Relaxed structures from a DFT study of interstitial Ag at the Te core of the 30° Shockley partial in CdTe (F-43m)

They can include metastable forms and reference structures, such as a clean host or a free molecule. Learned potentials proposed many of the starting structures, and made any amorphous part.

Carriers that the clean core traps (288 Cd and 288 Te atoms, charge +1, net moment 1 μB), relaxed in r2SCAN:
576
Lattice="24.8616 -22.7179 1.0841 23.4425 22.7179 -1.3517 0 0 18.5481" pbc="T T T"
Cd 33.177 11.865 -0.653
Cd 17.092 11.757 -0.56
Te 17.128 14.617 -0.555
Te 27.881 7.09 -0.458
Cd 22.48 7.993 -0.454
Cd 30.537 8.06 -0.527
Te 22.473 10.837 -0.491
Te 30.517 10.887 -0.545
Cd 25.15 11.794 -0.487
Te 25.174 14.634 -0.459
Cd 19.821 15.549 -0.473
Cd 27.848 15.605 -0.496
Cd 27.952 4.26 -0.364
Te 19.887 18.4 -0.388
Te 27.9 18.44 -0.41
Cd 22.581 19.366 -0.367
Te 22.917 -0.491 -0.099
Te 30.878 -0.501 -0.132
Cd 17.615 0.421 -0.053
Cd 25.558 0.475 -0.127
Cd 33.489 0.519 -0.131
Te 28.429 -4.259 0.071
Cd 23.057 -3.322 0.089
Cd 31.105 -3.339 0.106
Te 20.407 -4.281 0.186
Te 36.625 -4.204 0.201
Cd 36.602 -7.089 0.314
Te 17.814 -8.117 0.42
Cd 15.121 -3.426 0.449
Cd 12.421 -7.103 0.638
Cd 39.337 -3.386 0.608
Te 9.74 -8.035 0.752
Te 12.426 -4.289 0.751
Cd 7.135 -3.299 0.875
Te 39.599 -0.509 0.917
Te 47.596 -0.507 0.853
Cd 44.949 0.46 0.919
Te 7.221 -0.46 1.004
Cd 12.661 0.401 1.06
Cd 4.582 0.506 1.086
Te 4.857 3.336 1.314
Cd 7.563 4.279 1.329
Cd 39.952 4.368 1.329
Te 13.037 3.232 1.433
Te 7.642 7.124 1.419
Te 39.928 7.169 1.418
Cd 10.352 8.011 1.522
Cd 37.238 0.755 1.571
Te 37.249 3.51 1.641
Cd 34.534 8.128 1.634
Cd 13.068 11.795 1.624
Te 15.739 6.975 1.707
Te 34.532 10.939 1.655
Cd 15.77 4.091 1.752
Te 31.896 7.118 1.789
Cd 18.414 7.948 1.808
Te 18.435 10.809 1.763
Te 26.503 10.863 1.83
Cd 21.116 11.76 1.825
Cd 29.171 11.831 1.778
Te 21.154 14.61 1.846
Te 29.186 14.662 1.814
Te 21.261 3.288 1.917
Cd 31.933 4.298 1.869
Te 23.854 7.074 1.869
Cd 26.522 8.028 1.86
Cd 23.836 15.571 1.863
Te 23.899 18.414 1.947
Cd 26.582 19.394 1.918
Te 29.306 3.298 1.963
Cd 23.926 4.236 1.959
Te 26.892 -0.489 2.205
Te 34.87 -0.498 2.201
Cd 21.54 0.463 2.189
Cd 29.536 0.476 2.179
Te 18.908 -0.496 2.297
Cd 24.393 -18.448 2.44
Te 24.404 -4.262 2.416
Te 32.497 -4.252 2.439
Cd 27.068 -3.322 2.386
Te 21.712 -19.43 2.52
Te 24.467 -15.613 2.532
Cd 27.15 -14.653 2.49
Te 27.174 -11.812 2.525
Cd 29.856 -10.874 2.525
Te 29.851 -8.026 2.493
Cd 24.469 -7.096 2.504
Cd 32.535 -7.111 2.537
Cd 35.189 -3.366 2.483
Cd 19.033 -3.324 2.483
Cd 19.182 -14.651 2.641
Te 35.24 -11.844 2.599
Cd 21.832 -10.868 2.589
Te 21.801 -8.042 2.584
Te 37.949 -8.05 2.646
Te 19.164 -11.837 2.708
Cd 16.455 -7.153 2.722
Cd 40.649 -7.159 2.846
Te 16.425 -4.353 2.759
Cd 13.774 -10.861 2.865
Te 13.766 -8.048 2.938
Te 40.705 -4.292 2.925
Cd 43.421 -3.374 3.017
Cd 8.413 -7.077 3.08
Cd 11.134 -3.26 3.087
Te 8.457 -4.254 3.174
Te 43.602 -0.525 3.23
Cd 40.992 0.508 3.242
Te 11.21 -0.452 3.32
Cd 8.588 0.503 3.302
Te 3.264 -0.481 3.397
Cd 0.613 0.475 3.453
Te 8.914 3.33 3.636
Te 41.184 3.311 3.633
Cd 38.588 8.111 3.749
Cd 11.67 4.154 3.754
Te 11.693 7.03 3.834
Te 35.899 7.213 3.943
Cd 35.854 4.418 3.972
Cd 14.389 7.95 4.008
Te 14.405 10.822 3.951
Cd 33.179 11.87 3.982
Te 17.196 3.22 4.111
Te 19.805 7.049 4.134
Cd 30.538 8.062 4.11
Te 22.476 10.84 4.145
Te 30.52 10.888 4.091
Cd 17.091 11.757 4.076
Cd 25.152 11.796 4.15
Te 17.128 14.618 4.083
Cd 27.852 15.607 4.138
Te 14.935 -0.638 4.192
Te 33.283 3.324 4.196
Cd 19.856 4.2 4.217
Te 27.882 7.09 4.18
Cd 22.482 7.995 4.182
Te 25.176 14.636 4.177
Cd 19.821 15.55 4.166
Te 27.905 18.443 4.224
Te 25.298 3.298 4.291
Cd 27.95 4.259 4.273
Te 19.887 18.401 4.251
Cd 22.583 19.365 4.274
Te 22.886 -0.486 4.524
Te 30.879 -0.499 4.515
Cd 25.532 0.472 4.507
Cd 33.49 0.52 4.511
Cd 17.464 0.39 4.625
Cd 28.388 -18.436 4.718
Te 28.43 -4.258 4.716
Cd 23.038 -3.316 4.725
Cd 31.106 -3.337 4.746
Te 25.701 -19.41 4.753
Te 28.479 -15.596 4.805
Cd 31.168 -14.65 4.82
Te 31.208 -11.802 4.845
Cd 25.835 -10.873 4.848
Te 25.814 -8.035 4.827
Cd 28.49 -7.102 4.809
Te 20.383 -4.263 4.817
Te 36.626 -4.205 4.837
Cd 20.429 -18.448 4.851
Cd 23.152 -14.655 4.86
Te 23.158 -11.822 4.906
Cd 33.901 -10.883 4.907
Te 33.915 -8.021 4.863
Cd 20.446 -7.088 4.9
Cd 36.604 -7.089 4.949
Te 20.475 -15.622 4.956
Cd 17.814 -10.892 5.027
Te 17.794 -8.077 5.042
Cd 15.086 -3.26 5.092
Te 15.124 -11.796 5.171
Cd 39.337 -3.387 5.244
Cd 12.425 -7.086 5.269
Te 9.745 -8.03 5.386
Te 12.428 -4.277 5.381
Cd 7.14 -3.292 5.5
Te 47.598 -0.509 5.505
Te 7.237 -0.453 5.617
Te 39.599 -0.509 5.552
Cd 44.95 0.455 5.562
Cd 4.595 0.505 5.718
Cd 12.852 0.357 5.751
Te 4.861 3.336 5.945
Cd 7.569 4.278 5.948
Cd 39.954 4.376 5.967
Te 13.046 3.228 6.086
Te 7.644 7.125 6.051
Te 39.929 7.177 6.055
Cd 10.354 8.013 6.136
Cd 37.242 0.762 6.207
Te 37.252 3.516 6.278
Te 15.743 6.998 6.343
Cd 34.533 8.13 6.271
Te 34.531 10.941 6.292
Cd 13.069 11.796 6.257
Cd 15.759 4.12 6.374
Te 31.895 7.118 6.427
Cd 18.421 7.958 6.442
Te 18.439 10.817 6.4
Cd 29.173 11.832 6.414
Te 29.187 14.663 6.45
Cd 31.929 4.297 6.506
Te 23.854 7.076 6.506
Cd 26.523 8.029 6.496
Te 26.505 10.864 6.467
Cd 21.121 11.764 6.462
Te 21.16 14.615 6.484
Cd 23.843 15.575 6.5
Te 21.26 3.293 6.556
Te 29.302 3.297 6.602
Cd 23.925 4.238 6.597
Te 23.91 18.418 6.585
Cd 26.594 19.398 6.555
Te 26.867 -0.487 6.845
Te 34.877 -0.497 6.839
Cd 21.518 0.466 6.817
Cd 29.514 0.473 6.817
Te 18.881 -0.485 6.926
Cd 27.055 -3.32 7.023
Cd 24.395 -18.45 7.08
Cd 27.153 -14.655 7.13
Te 29.856 -8.028 7.13
Cd 24.459 -7.09 7.142
Te 24.388 -4.255 7.054
Te 32.502 -4.252 7.076
Cd 35.193 -3.366 7.12
Cd 19.013 -3.31 7.121
Te 21.715 -19.435 7.159
Te 24.471 -15.616 7.17
Te 27.179 -11.815 7.162
Te 35.241 -11.843 7.229
Cd 21.826 -10.858 7.226
Cd 29.861 -10.875 7.163
Te 21.788 -8.029 7.222
Cd 32.539 -7.11 7.173
Cd 19.177 -14.623 7.28
Te 19.151 -11.806 7.348
Te 37.95 -8.049 7.283
Cd 16.441 -7.116 7.348
Te 16.391 -4.31 7.368
Cd 13.772 -10.857 7.499
Cd 40.65 -7.159 7.483
Te 13.763 -8.044 7.569
Te 40.705 -4.292 7.562
Cd 8.414 -7.075 7.711
Cd 43.42 -3.375 7.655
Cd 11.127 -3.268 7.707
Te 8.45 -4.25 7.806
Te 43.598 -0.526 7.869
Te 11.204 -0.448 7.906
Cd 8.579 0.522 7.919
Cd 40.989 0.509 7.878
Te 3.295 -0.477 8.045
Cd 0.639 0.472 8.096
Te 8.913 3.343 8.267
Te 41.184 3.313 8.268
Cd 11.659 4.196 8.365
Cd 38.59 8.12 8.386
Te 11.689 7.061 8.464
Cd 35.855 4.422 8.608
Te 35.902 7.218 8.579
Cd 14.39 7.963 8.644
Te 14.407 10.833 8.589
Cd 33.176 11.869 8.619
Te 17.194 3.247 8.739
Cd 30.534 8.06 8.748
Te 30.517 10.887 8.729
Cd 17.095 11.76 8.714
Te 17.13 14.621 8.72
Te 33.284 3.326 8.831
Te 19.807 7.058 8.772
Te 27.878 7.086 8.818
Cd 22.486 7.999 8.819
Te 22.479 10.843 8.783
Cd 25.155 11.8 8.786
Te 25.183 14.64 8.815
Cd 19.824 15.551 8.803
Cd 27.858 15.611 8.775
Te 14.929 -0.607 8.895
Te 25.29 3.294 8.931
Cd 19.859 4.211 8.853
Cd 27.943 4.254 8.912
Te 19.89 18.402 8.888
Te 27.918 18.448 8.864
Cd 22.586 19.365 8.909
Te 30.88 -0.501 9.143
Cd 25.494 0.466 9.147
Cd 33.49 0.522 9.143
Te 22.838 -0.48 9.174
Cd 17.463 0.428 9.245
Te 28.431 -4.26 9.346
Te 25.709 -19.411 9.391
Cd 28.397 -18.44 9.354
Te 28.484 -15.599 9.444
Cd 28.492 -7.103 9.443
Cd 23.02 -3.31 9.364
Cd 31.106 -3.339 9.381
Cd 20.43 -18.448 9.484
Cd 23.154 -14.656 9.494
Cd 31.174 -14.655 9.456
Te 23.161 -11.823 9.534
Te 31.211 -11.806 9.483
Cd 25.837 -10.875 9.482
Cd 33.902 -10.882 9.538
Te 25.817 -8.037 9.456
Te 33.916 -8.02 9.499
Cd 20.432 -7.08 9.539
Te 20.359 -4.252 9.459
Te 36.628 -4.205 9.474
Te 20.476 -15.622 9.581
Cd 36.605 -7.09 9.586
Cd 17.802 -10.845 9.668
Te 17.763 -8.024 9.692
Cd 15.056 -3.253 9.702
Te 15.124 -11.785 9.808
Cd 12.419 -7.1 9.898
Cd 39.338 -3.386 9.882
Te 9.738 -8.03 10.022
Te 12.416 -4.287 10.005
Cd 7.153 -3.285 10.139
Te 47.6 -0.508 10.136
Te 39.597 -0.508 10.189
Cd 44.951 0.458 10.196
Te 7.301 -0.446 10.274
Cd 12.754 0.451 10.254
Cd 4.644 0.497 10.366
Te 4.868 3.333 10.584
Cd 7.572 4.274 10.587
Cd 39.953 4.374 10.602
Te 13.017 3.277 10.712
Te 7.646 7.121 10.691
Te 39.928 7.175 10.69
Cd 37.238 0.76 10.842
Cd 10.347 8.029 10.769
Te 37.25 3.514 10.913
Cd 34.534 8.133 10.907
Te 34.533 10.945 10.928
Cd 13.071 11.8 10.897
Cd 15.743 4.132 10.992
Te 15.739 7.006 10.982
Te 18.439 10.816 11.039
Cd 31.931 4.298 11.142
Te 23.848 7.069 11.145
Te 31.896 7.12 11.062
Cd 18.422 7.956 11.082
Cd 26.517 8.026 11.134
Te 26.503 10.862 11.104
Cd 21.121 11.764 11.099
Cd 29.171 11.833 11.051
Te 21.16 14.614 11.121
Te 29.19 14.666 11.088
Cd 23.843 15.574 11.137
Te 21.245 3.286 11.197
Te 29.304 3.297 11.236
Cd 23.916 4.229 11.238
Te 23.911 18.417 11.221
Cd 26.595 19.395 11.19
Cd 29.523 0.473 11.444
Te 26.878 -0.492 11.46
Te 34.873 -0.498 11.473
Cd 21.46 0.461 11.481
Te 18.801 -0.492 11.591
Cd 24.398 -18.45 11.715
Te 24.392 -4.262 11.676
Te 32.501 -4.254 11.712
Cd 27.058 -3.324 11.654
Te 21.717 -19.432 11.793
Te 24.472 -15.616 11.805
Cd 27.154 -14.656 11.765
Te 27.179 -11.815 11.798
Cd 29.861 -10.876 11.799
Te 21.794 -8.039 11.842
Te 29.856 -8.029 11.766
Cd 24.464 -7.096 11.771
Cd 32.54 -7.113 11.81
Cd 35.192 -3.367 11.757
Cd 19.01 -3.32 11.781
Cd 19.178 -14.634 11.905
Te 35.239 -11.83 11.866
Cd 21.831 -10.866 11.856
Te 37.951 -8.045 11.921
Te 19.157 -11.818 11.957
Cd 16.41 -7.056 12.011
Te 16.343 -4.23 12.037
Cd 13.776 -10.852 12.139
Cd 40.651 -7.157 12.12
Te 13.753 -8.036 12.211
Te 40.706 -4.29 12.199
Cd 43.422 -3.374 12.291
Cd 8.418 -7.071 12.352
Cd 11.153 -3.308 12.353
Te 8.462 -4.242 12.451
Te 11.333 -0.468 12.528
Te 43.599 -0.525 12.503
Cd 40.988 0.509 12.513
Cd 8.676 0.506 12.582
Te 3.292 -0.48 12.666
Cd 0.637 0.475 12.726
Te 8.92 3.336 12.908
Te 41.184 3.312 12.904
Cd 11.642 4.241 13.004
Cd 38.587 8.111 13.022
Te 11.685 7.092 13.101
Cd 35.853 4.418 13.244
Te 35.899 7.213 13.215
Te 14.408 10.835 13.229
Cd 14.394 7.966 13.29
Cd 33.175 11.863 13.256
Te 17.155 3.227 13.371
Te 19.795 7.036 13.412
Cd 30.535 8.059 13.383
Te 22.473 10.833 13.42
Te 30.514 10.885 13.365
Cd 17.095 11.763 13.351
Cd 25.149 11.794 13.423
Te 17.13 14.622 13.357
Cd 19.824 15.552 13.439
Cd 27.854 15.608 13.413
Te 33.282 3.323 13.467
Cd 19.839 4.185 13.497
Cd 27.948 4.256 13.547
Te 27.879 7.087 13.453
Cd 22.473 7.987 13.457
Te 25.179 14.635 13.452
Te 19.889 18.402 13.524
Te 27.914 18.445 13.501
Cd 22.585 19.366 13.545
Te 25.296 3.294 13.565
Te 22.881 -0.492 13.774
Te 30.878 -0.502 13.777
Cd 25.529 0.467 13.764
Cd 33.488 0.519 13.779
Cd 17.475 0.439 13.927
Te 25.711 -19.41 14.027
Cd 28.399 -18.441 13.991
Te 28.43 -4.261 13.981
Cd 23.035 -3.322 13.99
Cd 31.106 -3.34 14.016
Cd 20.43 -18.448 14.119
Te 28.484 -15.599 14.08
Cd 23.153 -14.657 14.129
Cd 31.173 -14.653 14.093
Te 31.21 -11.805 14.121
Cd 25.836 -10.875 14.117
Te 25.815 -8.037 14.09
Te 33.915 -8.021 14.139
Cd 28.491 -7.104 14.079
Te 20.38 -4.278 14.083
Te 36.626 -4.205 14.111
Te 20.475 -15.622 14.214
Te 23.159 -11.825 14.17
Cd 33.902 -10.883 14.183
Cd 20.446 -7.105 14.167
Cd 36.604 -7.089 14.225
Cd 17.81 -10.888 14.279
Te 17.784 -8.071 14.282
Te 15.122 -11.794 14.444
Cd 15.08 -3.404 14.455
Cd 39.337 -3.386 14.518
Cd 12.415 -7.117 14.553
Te 9.732 -8.036 14.664
Te 12.404 -4.3 14.674
Cd 7.148 -3.287 14.784
Te 39.597 -0.508 14.825
Te 47.598 -0.507 14.766
Cd 44.95 0.458 14.831
Te 7.292 -0.447 14.885
Cd 12.517 0.494 14.938
Te 15.088 -0.645 14.99
Cd 4.635 0.499 14.982
Te 4.867 3.332 15.222
Cd 7.572 4.273 15.23
Cd 39.952 4.371 15.238
Te 12.987 3.291 15.34
Te 7.645 7.119 15.328
Te 39.928 7.172 15.326
Cd 10.348 8.021 15.427
Cd 37.238 0.758 15.478
Te 37.25 3.512 15.549
Cd 34.531 8.122 15.544
Cd 13.069 11.798 15.538
Te 15.733 6.982 15.621
Te 34.526 10.933 15.566
Cd 15.738 4.1 15.657
Te 31.892 7.115 15.699
Cd 18.412 7.948 15.72
Te 18.435 10.809 15.675
Te 26.501 10.863 15.741
Cd 21.117 11.759 15.735
Cd 29.171 11.83 15.689
Te 29.183 14.661 15.727
Te 21.262 3.283 15.829
Cd 31.93 4.295 15.779
Te 23.852 7.076 15.78
Cd 26.521 8.028 15.77
Te 21.157 14.61 15.757
Cd 23.84 15.572 15.773
Cd 26.589 19.397 15.827
Te 29.304 3.296 15.873
Cd 23.926 4.239 15.871
Te 23.906 18.416 15.857
Te 26.878 -0.489 16.099
Te 34.872 -0.499 16.109
Cd 21.603 0.465 16.112
Cd 29.524 0.472 16.081
Te 18.982 -0.516 16.191
Te 24.396 -4.262 16.312
Te 32.499 -4.253 16.349
Cd 27.062 -3.322 16.29
Te 21.715 -19.432 16.429
Cd 24.396 -18.45 16.351
Te 24.47 -15.615 16.442
Cd 27.152 -14.655 16.401
Te 27.177 -11.814 16.435
Cd 29.859 -10.876 16.437
Te 29.854 -8.028 16.403
Cd 24.464 -7.096 16.407
Cd 32.538 -7.113 16.448
Cd 35.191 -3.367 16.394
Cd 19.05 -3.34 16.417
Cd 19.178 -14.638 16.541
Te 35.238 -11.836 16.51
Cd 21.828 -10.871 16.494
Te 21.795 -8.043 16.482
Te 19.154 -11.823 16.593
Te 37.949 -8.047 16.559
Cd 16.468 -7.236 16.65
Te 16.464 -4.437 16.687
Cd 13.768 -10.874 16.779
Cd 40.649 -7.158 16.757
Te 40.704 -4.291 16.836
Te 13.76 -8.062 16.853
Cd 43.42 -3.374 16.928
Cd 8.41 -7.08 16.995
Cd 11.125 -3.277 17.014
Te 8.448 -4.254 17.092
Te 43.598 -0.525 17.139
Te 11.176 -0.455 17.234
Cd 40.988 0.508 17.151
Te 3.288 -0.477 17.291
Cd 8.55 0.514 17.25
Cd 0.633 0.474 17.356
Te 41.183 3.311 17.541
Te 8.901 3.336 17.556
Cd 11.642 4.197 17.675
Cd 38.587 8.103 17.661
Te 11.684 7.059 17.751
Cd 35.854 4.414 17.883
Te 35.898 7.209 17.853
Cd 14.389 7.952 17.928
Te 14.405 10.823 17.865
Te 17.191 3.22 18.009
Te 19.802 7.047 18.046
Te 33.282 3.322 18.105
Cd 19.859 4.199 18.127
Te 25.301 3.298 18.201
Te 15.03 -0.677 18.421
Cd 28.395 -18.439 18.628
Te 25.707 -19.41 18.664
Te 28.481 -15.597 18.717
Cd 31.172 -14.655 18.731
Te 25.813 -8.036 18.729
Cd 28.489 -7.102 18.716
Cd 20.428 -18.449 18.756
Cd 23.151 -14.657 18.767
Te 23.157 -11.824 18.81
Te 31.208 -11.805 18.758
Cd 25.833 -10.874 18.754
Cd 33.901 -10.885 18.824
Te 33.914 -8.022 18.777
Cd 20.456 -7.105 18.812
Te 20.473 -15.623 18.853
Cd 17.822 -10.928 18.94
Te 15.123 -11.804 19.083
